Simulation summary

Task: estimate the DFT (PBEsol) result for a neutral palladium-on-lithium antisite defect in Li2PdH4 (lithium palladium hydride) [I4/mmm, no. 139] (28-atom cell, μ_i = μ_i(pure element)).
Answer: formation energy 1.92 eV

Task: estimate the PBE+D3(BJ) result for the (010) surface of Al4P3As [Cm] (9.8 Å film).
Answer: ionization potential 5.42 eV

Task: estimate the HSE06@PBE result for the (110) surface of BC2N [P2221] (7.7 Å film).
Answer: calculated smallest direct gap 1.283 eV

Q: What does SCAN give for a (11-20)-oriented surface of BaAlSi (barium aluminum silicide) [P-6m2, no. 187] (thickness t = 4.3 Å) (remark: doubtful: it includes the strain energy of another functional's geometry)?
A: The surface energy is 0.86 J/m2.

Q: What does SCAN give for Y3LuAl2O9 (yttrium lutetium aluminum oxide) [P31m, no. 157] (remark: doubtful: it includes the strain energy of another functional's geometry)?
A: The energy of mixing from YLuO3 and YAlO3 in the P3m1 structure is -75.19 meV/atom.

Q: What does HSE06 hybrid DFT give for a (10-10)-oriented surface of wurtzite boron monophosphide (thickness t = 11.0 Å)?
A: The ionization potential is 5.43 eV.

As measured, bulk MgSiP2 (chalcopyrite, I-42d) has a band gap of 2.03 eV (298 K, pseudodirect, E perpendicular to c, photoconductivity).
Task: estimate the DFT (PBE) result for the (010) surface of MgSiP2 [Pna21] (8.1 Å film).
Answer: calculated smallest direct gap 1.674 eV

Q: What does DFT (PBEsol) give for a (010) surface slab of PdNiSi2 (palladium nickel silicide) (≈12-Å-thick layer with the outermost Pd substituted by Ir, indices in the ordered crystal's lattice basis)?
A: The work function is 4.80 eV.

Q: What does r2SCAN meta-GGA give for CsRb3As4O8 [Pm] (remark: doubtful)?
A: The hole mass (harmonic mean over directions) is 3.487 m_e.

Measurements on Mo (Im-3m) find a mean surface energy of 1.96 J/m² (solid at melting point).
Task: estimate the DFT (PBE) result for a (1 1 0)-oriented surface of Mo (molybdenum) [Im-3m, no. 229] (thickness t = 15.4 Å) (remark: doubtful: it includes the strain energy of another functional's geometry).
Answer: surface energy 2.99 J/m2

Q: What does AM05 give for the (010) surface of M'-YTaO4 [P2/c] (16.3 Å film)?
A: The ionization potential is 7.38 eV.

When MgO (Fm-3m) is measured, the formation enthalpy is -603 kJ/mol (from combustion enthalpy of the element).
Task: estimate the r2SCAN meta-GGA result for wurtzite magnesium monoxide (remark: doubtful: it includes the strain energy of another functional's geometry).
Answer: formation energy -2.92 eV/atom